Calculated properties

## GaCoRuCr (space group P-43m)
DFT-PBE results
average volume per atom: 12.7 A^3/atom